First-principles data

zinc-blende strontium oxide [F-43m] by r²SCAN => mean electronic relative permittivity 3.150, long-wavelength refractive index (mean over directions) 1.775, birefringence (extraordinary less ordinary index) 0.000; vs measured: SrO (Fm-3m): electronic permittivity 3.31 (square of refractive index, labelled sodium D line); SrO (rock-salt, Fm-3m): refractive index 1.87 (at 589 nm)
CsLiZnTe2 [I-4m2] by HLE16 => mean electronic relative permittivity 4.502, long-wavelength refractive index (mean over directions) 2.122
AuCa₂O₆Sc [Fm-3m] by LDA => mean electronic relative permittivity 5.809, long-wavelength refractive index (mean over directions) 2.410, birefringence (extraordinary less ordinary index) 0.000
I₅In₄Rb [I4/m] by SG4 => mean electronic relative permittivity 6.038, long-wavelength refractive index (mean over directions) 2.457
KLi₂S₂SbSe₂ [Fmm2] by PBEsol => mean electronic relative permittivity 5.244, long-wavelength refractive index (mean over directions) 2.290
AgAt₄In [I-4], under biaxial strain of -0.8% in the (001) plane by r2SCAN+D4 => mean electronic relative permittivity 5.020, long-wavelength refractive index (mean over directions) 2.241
CdLiNaO₄Ti [I-4] by PBEsol+U => mean electronic relative permittivity 3.580, long-wavelength refractive index (mean over directions) 1.892, birefringence (extraordinary less ordinary index) 0.061
BaO₁₈Si₈Sr [P312] by r2SCAN+D3(BJ)-ATM => mean electronic relative permittivity 2.718, long-wavelength refractive index (mean over directions) 1.649, birefringence (extraordinary less ordinary index) -0.020
RbGaGeBr6 [P312] by r²SCAN => mean electronic relative permittivity 3.473, long-wavelength refractive index (mean over directions) 1.864
Cd₅PbSSe₅ [R3] by PBEsol (remark: doubtful) => mean electronic relative permittivity 7.487, long-wavelength refractive index (mean over directions) 2.736
GeO₈Sn₃ [P-4m2], under biaxial strain of +1% in the (110) plane by N12 => mean electronic relative permittivity 4.038, long-wavelength refractive index (mean over directions) 2.009
Cd₂GaNaS₂Se₂ [Fmm2] by N12 => mean electronic relative permittivity 5.633, long-wavelength refractive index (mean over directions) 2.373